crystal  case  method  result
gaseous TeCl(NHMe)⁻  doublet, anion of: chloro(methylamido)tellurium  ωB97X-D3(BJ)  Te-Cl distance 2.803 Å; Te-N distance 2.068 Å; Cl-Te-N angle 163 degrees
gaseous TeCl(NCO)⁻  doublet, anion of: chloro(isocyanato)tellurium  ωB97X-D3(BJ)  Te-Cl distance 2.575 Å; Te-N distance 2.226 Å; Cl-Te-N angle 178 degrees
gaseous TeCl(OH)  -  PBE0-D3(BJ)  Te-Cl distance (centre to ligand) 2.330 Å; Te-O distance (centre to ligand) 1.942 Å; intrinsic atomic orbital charge on the central Te 0.73 e; Bader charge on the central Te 1.01 e